First-principles data

corundum (Al₂O₃), Ca_Al–Cuᵢ center, minimum-energy configuration at every charge state
functional: DFT-HSE06
remark: the supercell may bias an open shell's anisotropy; not checked against measurements
slope of the formation energy with tensile biaxial strain in the (001) plane (charge +1, Fermi level at the valence band top): -415 meV/%
slope of the formation energy with tensile strain under uniaxial stress along [100] (charge +1, Fermi level at the valence band top, minimum over orientations): -153 meV/%
slope of the formation energy with tensile strain under uniaxial stress along [100] (charge +1, Fermi level at the valence band top, maximum over orientations): -133 meV/%